Calculated properties

crystal & symmetry & case & observed & theory & remark & result \\
\hline
InRbSe & #63 & - & - & DFT (r2SCAN) & - & wavenumber of the lowest-lying optical phonon at the Brillouin zone centre (negative if imaginary) 43.67 cm⁻¹ \\
MoSrO$_4$ & #15 & - & MoSrO4 (I41/a): refractive index = 1.91 (at 589 nm) & DFT (PBEsol) & doubtful: it relaxed to a cell whose proportions differ from the given one's by over 8% & wavenumber of the lowest-lying optical phonon at the Brillouin zone centre (negative if imaginary) 56.87 cm⁻¹; mean electronic dielectric constant ε$_∞$ 3.865; isotropically averaged refractive index n(λ → ∞) 1.966 \\
YZrCu & P4/nmm & - & - & MACE-MPA-0 (machine-learned potential) & - & wavenumber of the lowest-lying optical phonon at the Brillouin zone centre (negative if imaginary) 65.79 cm⁻¹ \\
Ga$_2$InN$_3$ & #119 & - & - & DFT (PBEsol) & - & wavenumber of the lowest-lying optical phonon at the Brillouin zone centre (negative if imaginary) 122.2 cm⁻¹; κ$_l$,avg (300 K) 82.17 W/mK; κ$_{lat}$ ⊥ c at 300 K 94.96 W/mK; average κ$_L$ at 300 K (isotopically pure) 90.96 W/mK \\
K$_3$F$_2$Br & #71 & +4.5% [100] uniaxial strain & - & DFT (r2SCAN) & - & wavenumber of the lowest-lying optical phonon at the Brillouin zone centre (negative if imaginary) 47.04 cm⁻¹; mean electronic dielectric constant ε$_∞$ 2.134; isotropically averaged refractive index n(λ → ∞) 1.461 \\
Co$_6$Ti$_4$ScLu & #139 & - & - & DFT (r2SCAN) & - & wavenumber of the lowest-lying optical phonon at the Brillouin zone centre (negative if imaginary) 95.44 cm⁻¹ \\
Sn$_4$Cu$_2$Ni & #12 & - & - & PET-OMat-S (machine-learned potential) & - & wavenumber of the lowest-lying optical phonon at the Brillouin zone centre (negative if imaginary) 52.92 cm⁻¹ \\
InGaAlSb3 & C2221 & - & - & PET-OMAD-S+D3(BJ) (machine-learned potential) & - & wavenumber of the lowest-lying optical phonon at the Brillouin zone centre (negative if imaginary) 35.87 cm⁻¹; κ$_l$,avg (300 K) 8.212 W/mK; average κ$_L$ at 300 K (isotopically pure) 8.249 W/mK \\
Al$_2$Ca$_3$As$_4$ & #15 & (010) plane strained biaxially by +2.4% & - & DFT (r2SCAN) & - & wavenumber of the lowest-lying optical phonon at the Brillouin zone centre (negative if imaginary) 53.69 cm⁻¹ \\
RbTlBa2Cl6 & R3 & - & - & DFT (PBEsol) & - & wavenumber of the lowest-lying optical phonon at the Brillouin zone centre (negative if imaginary) 42.33 cm⁻¹; mean electronic dielectric constant ε$_∞$ 2.783; isotropically averaged refractive index n(λ → ∞) 1.668; optical birefringence (extraordinary minus ordinary) -0.020 \\
GaInO$_3$ & #155 & - & - & DFT (r2SCAN) & - & wavenumber of the lowest-lying optical phonon at the Brillouin zone centre (negative if imaginary) 134.3 cm⁻¹; κ$_l$,avg (300 K) 9.014 W/mK; κ$_{lat}$ ⊥ c at 300 K 9.267 W/mK; c-axis κ$_{lat}$ at 300 K 8.508 W/mK; average κ$_L$ at 300 K (isotopically pure) 9.035 W/mK \\
AlGa$_2$SbTe$_3$ & #8 & in the Ga$_2$AlAsTe$_3$ lattice & - & DFT (PBEsol) & - & wavenumber of the lowest-lying optical phonon at the Brillouin zone centre (negative if imaginary) 23.43 cm⁻¹ \\